Simulation summary

neutral aqueous hydrolysis of In(OH)2(H2O)–AsH2 (a cluster mimicking InAs) at the In–As bond, 3 extra explicit H2O, pure water, hydrolysis reaction | ωB97M-V/SMD//B3LYP-D4 (remark: this method missed its lab check; the metal has fewer neighbors than in many solids, so may react far more easily than its film; the metal may hold too few waters; ωB97M-V's barriers on metals are below measured ones) | log10 of the Eyring rate per bond in s⁻¹ (25 °C, in pure water): -5.6
the gas-phase ligand exchange InF3 + SiH2Cl2 → InHF2 + SiHCl2F | ωB97M-V//ωB97X-D3(BJ) (remark: not checked against measurements) | reaction enthalpy at 298 K: -131.5 kJ/mol | Gibbs energy of reaction at 100 °C and 1 bar: -134.4 kJ/mol | Gibbs energy of reaction at 200 °C and 1 bar: -135.5 kJ/mol | Gibbs energy of reaction at 300 °C and 1 bar: -136.7 kJ/mol | Gibbs energy of reaction at 400 °C and 1 bar: -138.0 kJ/mol
gas-phase reaction CH2CCHNH2 → CHCCHNH + H2 | CCSD(T)//PBE0-D3(BJ) (remark: not checked against measurements) | reaction enthalpy at 298 K: 112.7 kJ/mol
clean hexagonal La2O3(0001) slab, ordered monolayer of the thiol C6H6S (R-SH → RS* + H*, R = phenyl, H* on a surface anion) | BEEF-vdW on rev-vdW-DF2 geometries (remark: this kind of calculation missed its lab check; at one density or more, includes a rearrangement of the surface) | packing density with the lowest energy per molecule (out of 2.99, 3.74 and 4.99): 3.74 molecules/nm²
single Ti adatom at a square-microfacet (A-type) step on the Al(111) surface | r²SCAN+rVV10 (remark: this method missed its lab check on metal adatoms; the adatom is metastable, as it's lower once it enters or rearranges the surface) | adsorption energy at the step's foot, from the free atom (negative if bound): -4.148 eV
Si, N_Si–Au_Si, μ_tot(q = 0) = 2 μB, μ_tot(q = -1) = 1 μB | DFT-HSE06 (remark: the spin is unsure) | mass-weighted displacement ΔQ between the charge states (0/-1): 2.45 amu^½ Å | largest displacement of an atom between the charge states (0/-1): 0.13 Å
prereaction complex for the ligand exchange TiHF3(g) + BH3(g) → TiH2F2(g) + BH2F(g), total electron spin 0 | ωB97X-D3(BJ) | Ti-F distance (bond that the reaction breaks): 1.74 Å | Ti-F Mayer bond order (bond that the reaction breaks): 1.01 | B-H distance (bond that the reaction breaks): 1.25 Å | B-H Mayer bond order (bond that the reaction breaks): 0.71 | Ti-H distance (bond that the reaction forms): 1.99 Å | Ti-H Mayer bond order (bond that the reaction forms): 0.25
3C-SiC [F-43m], C on Si's site next to O on C's site, 3C polytype, charge +1, spin 1/2, about C3v symmetry, nucleus: C with 3 C at 1.56 Å, part of the defect and with the most spin | r²SCAN on HSE06 geometries | net spin on the atom (in its Voronoi cell): 0.435 electrons